First-principles data

With r²SCAN, we obtain for ZrGeP (P4/nmm) a formation energy from the elements of -0.85 eV/atom.
Calculations on TlSe-type thallium indium sulfide with r2SCAN+rVV10 yield a formation energy from the elements of -0.68 eV/atom.